Computed values

With r2SCAN+rVV10, we obtain for an Al₂CsSbTe₂(001) slab [P4̄m2] (remark: may be polar) a specific surface energy of 0.73 J/m^2.